Task: estimate the a mean-field microkinetic model on optB88-vdW//rev-vdW-DF2 (worse than guessing on published processes) result for thermal ALD of Al3Ti on Al-terminated Al3Ti(110) from Ti(CH3CH(CH3)O)4, then Al(CH3)3, then H2 (doses: 10 Pa for 2 s then 100 Pa for 10 s then 100 Pa for 10 s, with 5 s purges) (remark: this model missed its lab check; the model has no sink for the precursor's carbon, so any that stays limits growth; saturation is unsure, as dense layers rebuild the surface; the cycles deposit an excess of the co-reactant's metal, with solid Al2O3 favoured; the co-reactant alone keeps depositing its own metal).
Answer: net number of Al atoms deposited per unit area per cycle at 400 °C 3.0 atoms/nm² and net number of Ti atoms deposited per unit area per cycle at 400 °C 0.00 atoms/nm²

Q: What does r²SCAN-D4//ωB97X-D3(BJ) give for the gas-phase dissociative ionization e⁻ + Pd(PMe3) → Pd + PMe3⁺ + 2 e⁻ (remark: not checked against measurements)?
A: The thermochemical onset at 0 K is 9.99 eV.